DFT results

Within the study of a defect (r²SCAN+rVV10, against HSE06's band edges), Te on I's site in Tl2ThI6 (C2/c) is found to have a ΔEf of the defect at midgap under optimal growth conditions for its formation of 0.53 eV. Pd5CuAu3In (C2/m) was studied in r2SCAN meta-GGA, where its net magnetization equals 0.00 μB per atom. The (001) surface of HfTe4 (P4/nbm) was studied in r²SCAN+rVV10, where its specific surface energy equals 0.15 J/m^2. Within HSE06 hybrid DFT, In8Ga16PN23 (Pm) is found to have a theoretical VBM–CBM gap of 1.91 eV.